- gas-phase insertion NbH3Cp2 + SiF2 → NbH2(SiHF2)Cp2: ωB97X-D3(BJ) ΔrS(298 K, 1 bar) -177.1 J/(mol K), change in zero-point energy on reaction 12.0 kJ mol⁻¹
- e + FeCl2(CO)2 → Cl + FeCl(CO)2+ + 2e (dissociative ionization, gas phase): CCSD(T)//ωB97X-D3(BJ) (remark: not checked against measurements) thermochemical threshold Eth(0 K) 11.20 eV
- amorphous oxide of Ga and Zn in the atomic ratio 2:1, Ga atom (bonded to 4 O at 1.81 to 1.86 Å), defect-free, melt-quenched sample 8: DFT (r2SCAN) (remark: such values missed their lab check; a learned potential made the glass; the sign means little, as η is near 1) ⁷¹Ga quadrupole coupling constant (C_Q) 9.7 MHz, ηQ 0.94
- reaction Hf(HN(CH3)2)(N(CH3)2)CpN* → Hf(N(CH3)2)CpN* + HN(CH3)2* on Hf/N-terminated HfN(100): r2SCAN+rVV10//rev-vdW-DF2 (remark: this method puts whole depositions too far uphill) reaction energy at infinite separation of the adsorbed species 0.03 eV
- free-standing Hf0.5Zr0.5O2 slab (parent phase: monoclinic P21/c, orientation: (-111), cation layers: 3), hafnium planes alternating with zirconium planes, each surface having 4 oxygen atom(s) per 44 Å² cell replaced with 2 fluorine atoms apiece: r2SCAN+rVV10 (remark: not checked against measurements) surface excess stress parallel to the cell edge of length 6.73 Å (positive values indicate tension) -0.25 N/m, transverse surface stress (90° to the 6.73 Å cell axis, tensile > 0) -1.32 N/m, shear surface stress along the 6.73 Å cell edge (absolute value) 0.62 N/m
- isolated Bi adatom at the B-type step (triangular microfacet) on Pd(111): transition-state theory on PBEsol (remark: the same calculation in r2SCAN+rVV10 missed its lab check on barriers; the program warned about an electronic state) Γ_hop per path on the terrace at 25 °C 1.8e+10 s⁻¹, Γ_hop per path on the terrace at 100 °C 4.3e+10 s⁻¹
- reaction of SiBr4 with (CH3)3CNH2 to form SiBr3NHC(CH3)3 and HBr in the gas phase: PW6B95-D3(BJ)//ωB97X-D3(BJ) ΔrH(298 K) 4.2 kJ mol⁻¹
- hexagonal La2O3, hafnium-fluorine pair (Hf_{La}–F_{O}), minimum-energy configuration at every charge state: hybrid DFT (HSE06) (remark: the supercell may bias an open shell's anisotropy; unreliable, as a carrier is only weakly bound; not checked against measurements) strain derivative of the defect formation energy, dE_f/dε, for biaxial tension in the (001) plane, q = +1, EF at the VBM 40 meV/%, strain derivative of the defect formation energy for uniaxial stress along [100] (tensile strain positive), charge state +1, EF at the VBM, minimum over defect orientations -47 meV/%, maximum strain derivative of the defect formation energy over orientations, uniaxial tension along [100], charge state +1, Fermi level at the VBM 42 meV/%
- SiIOH(ads) → OH(ads) + SiI(ads) on Si-terminated t-MoSi2(112): rev-vdW-DF2 d(O–Si) at the transition state for the bond being cleaved 1.77 angstrom, ν_imag of the transition state (magnitude, slab frozen) 114 cm^-1, q_Bader(ads) at the TS -0.30 e, ZPVE correction to the forward barrier height -0.02 eV
- Ge(110), with one H on each top Ge atom, etch step (*Ge)(*GeH)2GeF + HCl(g) → (*GeH)2GeClF + *GeH (HCl breaking the Ge-Ge back bond), 1.36 nm² cell: transition-state theory on r2SCAN+rVV10 (remark: this method missed its lab check on barriers) log10 of the forward rate per vacant site (s⁻¹) from the gas at a reactant partial pressure of 1 Torr and 25 °C -22.2, log10 of the forward rate per vacant site (s⁻¹) from the gas at a reactant partial pressure of 1 Torr and 250 °C -11.2, log10 of the forward rate per vacant site (s⁻¹) from the gas at a reactant partial pressure of 1 Torr and 600 °C -5.3, log10 of the rate constant in s⁻¹ for reaction from the adsorbed state at 25 °C -17.8, log10 of the rate constant in s⁻¹ for reaction from the adsorbed state at 250 °C -4.8, log10 of the rate constant in s⁻¹ for reaction from the adsorbed state at 600 °C 2.1
- zinc-blende BP (space group F-43m), substitutional barium impurity at the boron site, Δμi = 0 for all elements, relative to the elemental phases: hybrid DFT (HSE06) (remark: not converged with the cell's size; not checked against measurements) energy of formation for net charge +1 with the electron chemical potential at the VBM 8.70 eV
- diamond (C), sulfur-oxygen pair (S_{C}–O_{C}), minimum-energy configuration at every charge state: DFT (r2SCAN) relaxation volume for q = +1, EF at the VBM 11.7 Å3, relaxation volume (charge state +1, electron reservoir at the CBM) 12.5 Å3, (dE_f/dε_∥)_min over orientations, (001) biaxial strain, tension positive, q = +1, EF = E_VBM -687 meV/%, largest (most positive) strain derivative of the formation energy among defect orientations, (001) biaxial tension, charge state +1, Fermi level at the valence band maximum -394 meV/%, strain derivative of the defect formation energy for uniaxial stress along [110] (tensile strain positive), charge state +1, EF at the VBM, minimum over defect orientations -366 meV/%, maximum strain derivative of the defect formation energy over orientations, uniaxial tension along [110], charge state +1, Fermi level at the VBM -125 meV/%